[rev-vdW-DF2] SiH3CH3 adsorbed on Si-terminated tetragonal WSi2(112) precovered with 18.5 W per nm², 1.24 nm² cell (remark: an adsorbed state may be short-lived; it may split as it lands; the layer is metastable): d_min(Si–W), adsorbate Si to surface W = 2.62 angstrom, d_min(H–W), adsorbate H to surface W = 1.81 angstrom, intra-adsorbate C–H bond length = 1.10 angstrom, intra-adsorbate C–Si bond length = 1.89 angstrom, longest Si-H bond length in the adsorbate = 1.78 angstrom